Calculated properties

Task: estimate the PBEsol ΔSCF on r2SCAN+rVV10 geometries result for a surface Ir atom (bonded to 9 Ir, and to Al of the adsorbate; level with the adsorbate-free surface's top heavy atom; one of 2 alike) beside reacted AlHMe2 (split into CH3Al (on Ir), H (on Ir) and CH3 (on Ir)) on bare Ir(111) slab (coverage 0.98 per nm²) (remark: its lab check passed, but had no case like this; other products may be lower).
Answer: iridium 4f7/2 electron binding energy below the Fermi level after calibration against a single experimental peak 60.28 eV and binding energy offset of the iridium 4f7/2 photoemission peak from the substrate's own peak -0.52 eV